{"formula": "CaPdIn4", "sg": "Cmcm", "xc": "r2SCAN", "atomic volume [Å³ per atom]": 24}
{"formula": "BaCrRuP2", "sg": "I-4m2", "xc": "r2SCAN", "atomic volume [Å³ per atom]": 20}
{"formula": "Rb3La3HfS8", "sg": "R-3m", "xc": "r2SCAN+rVV10", "atomic volume [Å³ per atom]": 31}
{"formula": "Ca2Pd9As3", "sg": "C2/c", "xc": "r2SCAN", "atomic volume [Å³ per atom]": 17}
{"formula": "TiNb5", "sg": "C2/m", "xc": "r2SCAN", "atomic volume [Å³ per atom]": 18}
{"formula": "Mg2Rh5GaP2", "sg": "P4/mbm", "xc": "r2SCAN", "atomic volume [Å³ per atom]": 14}
{"formula": "Sr2GaGe3", "sg": "Cm", "xc": "r2SCAN", "atomic volume [Å³ per atom]": 25}
{"formula": "La4Zn3Ga", "sg": "R-3m", "xc": "r2SCAN", "atomic volume [Å³ per atom]": 27}